At the vdW-DF-cx level, a hafnium-on-lanthanum substitution (next to 2 As, 1 P and 3 Se) in rhombohedral La₈As₃PSe₄ in R3̄m (substituted fraction x = 1/16) shows an average DOS within approximately ±0.4 eV of the Fermi level of 0.444 states/eV per atom.
At the LDA (VWN) level, a neutral ruthenium-site vacancy (next to 4 Al and 4 Nb) in tetragonal Al₃Ru₆Nb₂Ti in I4/mmm (24-atom supercell) shows an average DOS within approximately ±0.4 eV of the Fermi level of 0.417 states/eV per atom.